First-principles data

Ga$_2$Si$_2$As$_2$TeSe (P3m1, No. 156), carriers: holes | a thermal average over PBEsol's bands (fitted to HSE06's, with spin-orbit coupling) | hole conductivity effective mass (HSE06 bands) 0.314 m_e
Bi$_2$OSe$_2$ (P4/nmm, No. 129), carriers: holes | a thermal average over PBEsol's bands (fitted to HSE06's, with spin-orbit coupling) | hole conductivity effective mass (HSE06 bands) 0.322 m_e
TbVO4 (I41/amd) | a thermal average over PBEsol's bands (fitted to HSE06's) | hole conductivity effective mass (HSE06 bands) 4.086 m_e
AlGa$_3$TeSe$_3$ (P3m1, No. 156), carriers: holes | a thermal average over PBEsol's bands (fitted to HSE06's, with spin-orbit coupling) | hole conductivity effective mass (HSE06 bands) 0.291 m_e
Al$_3$LiSiSb$_2$ (P3m1, No. 156), carriers: holes | a thermal average over PBEsol's bands (fitted to HSE06's, with spin-orbit coupling) | hole conductivity effective mass (HSE06 bands) 0.356 m_e
chalcopyrite BeCN$_2$, carriers: holes | a thermal average over PBEsol's bands (fitted to HSE06's) | hole conductivity effective mass (HSE06 bands) 0.686 m_e
YAgS2 (P3m1), carriers: holes | a thermal average over PBEsol's bands (fitted to HSE06's, with spin-orbit coupling) | hole conductivity effective mass (HSE06 bands) 1.102 m_e
InIrTaLi (F$\bar{4}$3m, No. 216), carriers: holes | a thermal average over PBEsol's bands (fitted to HSE06's, with spin-orbit coupling) | hole conductivity effective mass (HSE06 bands) 0.745 m_e